{"compound": "monoclinic P21/c Hf0.5Zr0.5O2 with 12.5% cation-site La doping and 3.12% of O sites vacant for charge compensation", "system": "clamped to the polar phase's (001) plane at +2% biaxial strain, in its own lowest orientation, one quasi-random Hf14Zr14La4O62 cell", "method": "r2SCAN meta-GGA", "remark": "not checked against measurements; the polar phase is strongly distorted", "energy difference from the polar Pca2_1 film, E − E_film(Pca2_1) [meV per formula unit]": -40.4}
{"compound": "SiH2Cl2 adsorbed on Si-terminated CoSi2(111) precovered with 2.7 Me-amd per nm²", "system": "1.49 nm² cell, Me-amd: N,N'-dimethylacetamidinate", "method": "r2SCAN+rVV10//rev-vdW-DF2", "remark": "the same calculation in rev-vdW-DF2 missed its lab check on clean surfaces; the layer has a lower arrangement that the search missed; the clean surface's cell may differ in width", "change in adsorption energy relative to the clean surface (positive = weaker binding) [eV]": -0.25}
{"compound": "cubic Y2O3", "system": "Ni_{Y}, on the Y site with 6 O neighbours at a mean 2.28 Å, net spin 2 μB at charge -1 and 1 μB at charge -2, in a metastable form at charge -1", "method": "HSE06 hybrid DFT", "remark": "such values missed their lab check", "E_rel (q = -1, from the q = -2 geometry) [eV]": 1.55, "E_rel (q = -2, from the q = -1 geometry) [eV]": 1.68}
{"compound": "fluorinated rutile SnO2(110), with 9.3 F per nm²", "system": "reaction Sn* + F* + SiBr4(g) → SnBr* + SiFBr3(g) at a top Sn atom (originally bonded to 5 O and 1 F), 1.29 nm² cell", "method": "RPBE//r2SCAN+rVV10", "remark": "not checked against measurements; sensitive to the slab's thickness", "ligand-uptake reaction energy [eV]": -0.65}
{"compound": "Zr2Al2O7 in the amorphous state", "system": "reaction Zr-O + H2 → Zr-H + H-O of one molecule with one Zr-O bond, at one 2.17 Å bond picked as typical, with the attacked Zr bonded to 7 O, and the leaving O to 1 Al and 2 Zr at angles of 97° and 107° to the bond", "method": "PBE0-D3(BJ) on r2SCAN+rVV10 geometries", "remark": "the same calculation in r2SCAN+rVV10 missed its lab check on reaction energies; a learned potential made the glass; other bonds change too; the search is unsure in glasses with a metal; the attacked bond doesn't fully break", "ΔEr with respect to the isolated gas molecule and the empty glass host (exothermic if < 0) [eV]": 1.65}
{"compound": "one F atom on free-standing graphene with a four-atom hole (one C and its three neighbours) whose 6 rim atoms each carry one H", "method": "HSE06-D3(BJ) on r2SCAN+rVV10 geometries", "remark": "r2SCAN+rVV10 missed the one such barrier measured; partly strain, at r2SCAN+rVV10's lattice constant", "energy of the membrane-crossing transition state relative to the separated atom and sheet [eV]": -1.98, "through-sheet TS energy relative to ½ F2 [eV]": -1.23, "energy relative to an adatom on the pristine sheet, at the transition state for passing through [eV]": -0.74}
{"compound": "(0001)-oriented α-quartz (SiO2) with 9.7 × 10¹⁴ geminal surface hydroxyls per cm²", "system": "etch step (*O)SiF3 + CH3F(g) → *OCH3 + SiF4(g) (CH3F breaking the last Si-O back bond; once the site has reacted with 1 HF), 1.44 nm² cell", "method": "transition-state theory on rev-vdW-DF2//r2SCAN+rVV10", "remark": "r2SCAN+rVV10 missed its lab check on barriers; other bonds change too", "base-10 logarithm of the reaction rate in s⁻¹ per unoccupied site, starting from the gaseous reactant at 1 Torr and 25 °C": -58.9, "base-10 logarithm of the reaction rate in s⁻¹ per unoccupied site, starting from the gaseous reactant at 1 Torr and 250 °C": -33.2, "base-10 logarithm of the reaction rate in s⁻¹ per unoccupied site, starting from the gaseous reactant at 1 Torr and 600 °C": -19.3, "log₁₀[k(25 °C)/s⁻¹] for reaction from the adsorbed complex": -55.1, "log₁₀[k(250 °C)/s⁻¹] for reaction from the adsorbed complex": -27.2, "log₁₀[k(600 °C)/s⁻¹] for reaction from the adsorbed complex": -12.4}
{"compound": "orthorhombic antipolar HfO2 (space group No. 61, Pbca) containing calcium on 6.25% of its cation sites and charge-balancing oxygen vacancies on 3.12% of its O sites", "system": "clamped to the polar phase's (111) plane at +2% biaxial strain, in its own lowest orientation, one quasi-random Hf30Ca2O62 cell", "method": "r2SCAN meta-GGA", "remark": "not checked against measurements", "energy difference from the polar Pca2_1 film, E − E_film(Pca2_1) [meV per formula unit]": -7.7}
{"compound": "amorphous multicomponent oxide with In, Ga and Zn cations in a mole ratio of 1:3:2", "system": "O atom (bonded to 1 In and 3 Ga; 1.83 Å from the defect) at an O vacancy (charge +2; the missing O was bonded to 1 In and 2 Ga; nearest metals In at 2.2 Å, Ga at 2.4 Å, Ga at 2.8 Å, Ga at 2.9 Å and Zn at 3.0 Å)", "method": "LAK on r2SCAN geometries", "remark": "such values missed their lab check; a learned potential made the glass", "nuclear quadrupole coupling constant C_Q of ¹⁷O [MHz]": 1.55}
{"compound": "tetragonal SrTiO3", "space_group": "I4/mcm, No. 140", "system": "Os_{Ti}, charge 0, spin 1, about C1 symmetry, nucleus: O with 1 Ti at 1.89 Å, 1 Os at 2.00 Å and 3 Sr at 2.74 to 2.80 Å, 2.0 Å from the atom with the most spin", "method": "r2SCAN on HSE06 geometries", "remark": "some of the distortion may be the host's own; in a test radical the isotropic part was over 25% off the all-electron value", "¹⁷O isotropic hyperfine coupling constant [MHz]": -2.02, "uniaxial hyperfine constant b of the oxygen-17 nucleus (A∥ = a + 2b) [MHz]": -2.39}
{"compound": "single Au atom adsorbed on Rh(110)", "method": "transition-state theory on r2SCAN+rVV10 with PBEsol's prefactor", "remark": "this method missed its lab check on barriers; the slab's magnetism may be an artefact; the prefactor is assumed, and may be tenfold off", "per-path rate constant for adatom exchange with a surface atom at 25 °C [s⁻¹]": 0.0026, "per-path rate constant for adatom exchange with a surface atom at 100 °C [s⁻¹]": 2.5, "per-path rate constant for adatom exchange with a surface atom at 250 °C [s⁻¹]": 6100, "per-path rate constant for adatom exchange with a surface atom at 400 °C [s⁻¹]": 470000}
{"compound": "lone manganese adatom on monolayer MoSe2", "system": "unreacted with the surface", "method": "DFT (PBEsol)", "remark": "the same calculation in r2SCAN+rVV10 missed its lab check", "−E_ads, relative to the free atom (positive for stable adsorption) [eV]": 1.10}
{"compound": "clean InSb(110) surface", "system": "reaction SiH4(g) → SiH3* + H* (dissociative adsorption; SiH3 goes to the Sb atom and H to the In atom) at two bonded surface atoms (bare In and bare Sb), 1.80 nm² cell", "method": "HSE06-D3(BJ)//r2SCAN+rVV10", "remark": "r2SCAN+rVV10 missed its lab check on barriers", "Ea (relative to the adsorbed state) [eV]": 1.31, "apparent activation energy (TS relative to the separated reactants) [eV]": 0.90, "activation energy for the back reaction [eV]": 0.33, "overall energy barrier (largest rise from any state to a later one) [eV]": 1.31}
{"compound": "MgO", "space_group": "Fm-3m", "system": "N on O's site next to a vacancy of O, charge +2, spin 1/2, about C2 symmetry, nucleus: Mg with 5 O at 2.03 to 2.11 Å and 1 N at 2.19 Å, 2.19 Å from the atom with the most spin, mean of 2 alike", "method": "PBEsol on HSE06 geometries", "²⁵Mg quadrupolar coupling constant CQ [MHz]": 1.50, "Voronoi spin population of the atom [electrons]": 0.031}
{"compound": "amorphous multicomponent oxide with In, Ga and Zn cations in a mole ratio of 1:4:1", "system": "O atom (bonded to 1 In and 2 Ga; 3.43 Å from the defect) at interstitial H (charge -1; as H on metal; nearest metals In at 1.9 Å, In at 2.1 Å, Ga at 2.8 Å, In at 3.0 Å and Ga at 3.0 Å)", "method": "r2SCAN meta-GGA", "remark": "such values missed their lab check; a learned potential made the glass; usually not the lowest form at this charge", "nuclear quadrupole coupling constant C_Q of ¹⁷O [MHz]": 5.10, "η (EFG)": 0.68}
{"compound": "C", "space_group": "Fd-3m", "system": "B on C's site next to a vacancy of C, net spin 1 μB at charge 0 and 2 μB at charge -1", "method": "DD-r2SCAN", "remark": "such values missed their lab check", "vertical optical emission energy, conduction band to defect, charge 0 before capture [eV]": 3.51, "vertical photoionisation energy for electron release from charge state -1 [eV]": 3.86, "vertical photoluminescence energy for hole capture at charge -1 [eV]": 1.73, "vertical photoionisation energy for hole release from charge state 0 [eV]": 2.07}